Within DFT-r2SCAN, a Zn atom (neighbours O at 1.87, 1.91, 2.09 and 2.35 Å; H at 1.82 Å; nearest metal Ga at 3.08 Å; 1.82 Å from the defect) at interstitial H (charge 0; as H on metal; nearest metals Zn at 1.8 Å, Zn at 1.8 Å, Zn at 3.4 Å, Zn at 3.4 Å and Ga at 3.5 Å) in low-density a-InGaZnO<sub>4</sub> model with ρ = 5.53 g·cm⁻³ (remark: a learned potential made the glass; the isotropic part lacks core polarization; this form is never the stable one in HSE06) is found to have an isotropic ⁶⁷Zn hyperfine coupling of -52.4 MHz, a principal ⁶⁷Zn hyperfine value (smallest in size) of -36.0 MHz, a principal ⁶⁷Zn hyperfine value (middle in size) of -53.0 MHz and a principal ⁶⁷Zn hyperfine value (largest in size) of -68.1 MHz. Within DFT-r2SCAN, a Zn atom (neighbours O at 1.91, 1.93 and 2.05 Å; nearest metal Zn at 2.93 Å; 1.86 Å from the defect) at an O vacancy (charge +1; the missing O was bonded to 1 In and 2 Zn; nearest metals Zn at 1.9 Å, Zn at 1.9 Å, In at 2.1 Å, Zn at 3.3 Å and Zn at 3.4 Å) in amorphous InZnO_x (In/Zn = 1/2) (remark: not checked against measurements; a learned potential made the glass; the isotropic part lacks core polarization; this form is never the stable one in HSE06) is found to have an isotropic ⁶⁷Zn hyperfine coupling of 102 MHz, a principal ⁶⁷Zn hyperfine value (smallest in size) of 92.0 MHz, a principal ⁶⁷Zn hyperfine value (middle in size) of 98.0 MHz and a principal ⁶⁷Zn hyperfine value (largest in size) of 115 MHz. A Zn atom (neighbours O at 1.97, 1.99, 1.99 and 2.04 Å; nearest metal Ga at 2.77 Å; 5.29 Å from the defect) at an O vacancy (charge +1; the missing O was bonded to 2 Ga and 1 Zn; nearest metals Ga at 1.5 Å, Ga at 2.0 Å, Zn at 2.1 Å, Ga at 3.3 Å and Ga at 3.4 Å) in amorphous GaZnO_x (Ga/Zn = 1/1) was studied in LAK on r2SCAN geometries (remark: not checked against measurements; a learned potential made the glass; the isotropic part lacks core polarization; this form is never the stable one in HSE06), where its isotropic ⁶⁷Zn hyperfine coupling equals 11.2 MHz, its principal ⁶⁷Zn hyperfine value (smallest in size) equals 10.6 MHz, its principal ⁶⁷Zn hyperfine value (middle in size) equals 10.7 MHz and its principal ⁶⁷Zn hyperfine value (largest in size) equals 12.2 MHz. Within HSE06 on r2SCAN geometries, a Zn atom (neighbours O at 1.89, 1.96 and 1.99 Å; nearest metal In at 2.78 Å; 1.56 Å from the defect) at an O vacancy (charge +1; the missing O was bonded to 1 In and 2 Zn; nearest metals Zn at 1.6 Å, In at 2.0 Å, Zn at 2.5 Å, Zn at 3.3 Å and Zn at 3.4 Å) in a-InGaZnO (In:Ga:Zn = 2:1:3) (remark: not checked against measurements; a learned potential made the glass; the structure isn't a minimum in HSE06; it may ionize in a larger cell; the isotropic part lacks core polarization; this form is never the stable one in HSE06) is found to have an isotropic ⁶⁷Zn hyperfine coupling of 67.1 MHz, a principal ⁶⁷Zn hyperfine value (smallest in size) of 58.7 MHz, a principal ⁶⁷Zn hyperfine value (middle in size) of 63.0 MHz and a principal ⁶⁷Zn hyperfine value (largest in size) of 79.4 MHz.